Computed values

With r2SCAN, we obtain for interstitial O in Hf3AlC2 MAX phase (P63/mmc) an O–host binding energy for a single guest atom of 4.38 eV, a ΔV_rel(O_i) of 7.4 Å³ and a M_tot(host cell + one O atom) − M_tot(host cell) of 0.00 Bohr magnetons. Calculations on interstitial O in ordered Hg0.25Zn0.75O (Pmn21) with r2SCAN yield an O–host binding energy for a single guest atom of -1.29 eV, a ΔV_rel(O_i) of 11.0 Å³ and a M_tot(host cell + one O atom) − M_tot(host cell) of 0.00 Bohr magnetons. Calculations on interstitial O in Ta4BTe8 (Pbam) with r2SCAN+rVV10 (remark: with the framework broken) yield an O–host binding energy for a single guest atom of 2.34 eV. Calculations on interstitial O in niobium vanadium carbide NbV2C2 (R-3m) with r2SCAN yield an O–host binding energy for a single guest atom of 2.27 eV, a ΔV_rel(O_i) of 3.7 Å³ and a M_tot(host cell + one O atom) − M_tot(host cell) of 0.00 Bohr magnetons. With PBEsol, we obtain for interstitial O in Hf2GeN (P63/mmc) an O–host binding energy for a single guest atom of 2.58 eV, a ΔV_rel(O_i) of 6.2 Å³ and a M_tot(host cell + one O atom) − M_tot(host cell) of 0.00 Bohr magnetons. With r2SCAN, we obtain for interstitial O in Ti2GeSi3 (Pmmn) an O–host binding energy for a single guest atom of 1.05 eV, a ΔV_rel(O_i) of 12.9 Å³ and a M_tot(host cell + one O atom) − M_tot(host cell) of 0.00 Bohr magnetons. With r2SCAN, we obtain for interstitial O in hcp Fe (P63/mmc) an O–host binding energy for a single guest atom of 2.71 eV, a ΔV_rel(O_i) of 10.9 Å³ and a M_tot(host cell + one O atom) − M_tot(host cell) of 0.46 Bohr magnetons. Calculations on interstitial O in gadolinium yttrium oxide Gd3Y5O12 (P1) with r2SCAN yield an O–host binding energy for a single guest atom of -0.68 eV, a ΔV_rel(O_i) of 7.3 Å³ and a M_tot(host cell + one O atom) − M_tot(host cell) of 0.00 Bohr magnetons. With r2SCAN, we obtain for interstitial O in CaMg4Au2 (P42/mnm) an O–host binding energy for a single guest atom of 4.27 eV, a ΔV_rel(O_i) of 8.1 Å³ and a M_tot(host cell + one O atom) − M_tot(host cell) of 0.00 Bohr magnetons. With r2SCAN, we obtain for interstitial O in niobium carbide Nb2C (P-3m1) an O–host binding energy for a single guest atom of 3.49 eV, a ΔV_rel(O_i) of 1.5 Å³ and a M_tot(host cell + one O atom) − M_tot(host cell) of 0.00 Bohr magnetons. With BEEF-vdW, we obtain for interstitial O in intermetallic Pt3Ag2 (R-3m) an O–host binding energy for a single guest atom of -0.90 eV, a ΔV_rel(O_i) of 16.6 Å³ and a M_tot(host cell + one O atom) − M_tot(host cell) of 0.00 Bohr magnetons. Calculations on interstitial O in scandium zirconium nitride ScZrN (P-6m2) with r2SCAN yield an O–host binding energy for a single guest atom of 5.86 eV, a ΔV_rel(O_i) of -2.1 Å³ and a M_tot(host cell + one O atom) − M_tot(host cell) of 0.00 Bohr magnetons. Calculations on interstitial O in Hf5Ge4 (Pnma) with r2SCAN yield an O–host binding energy for a single guest atom of 3.18 eV, a ΔV_rel(O_i) of 7.4 Å³ and a M_tot(host cell + one O atom) − M_tot(host cell) of 0.00 Bohr magnetons. Calculations on interstitial O in ZrTi4N6 (Cmcm) with r2SCAN yield an O–host binding energy for a single guest atom of -0.43 eV, a ΔV_rel(O_i) of 17.7 Å³ and a M_tot(host cell + one O atom) − M_tot(host cell) of 0.00 Bohr magnetons. Calculations on interstitial O in HfMoC2 (R3m) with r2SCAN yield an O–host binding energy for a single guest atom of 0.35 eV, a ΔV_rel(O_i) of 10.0 Å³ and a M_tot(host cell + one O atom) − M_tot(host cell) of 0.00 Bohr magnetons. With r2SCAN, we obtain for interstitial O in gamma-Ca2SiO4 (Pnma) an O–host binding energy for a single guest atom of -1.16 eV, a ΔV_rel(O_i) of 7.4 Å³ and a M_tot(host cell + one O atom) − M_tot(host cell) of 0.00 Bohr magnetons.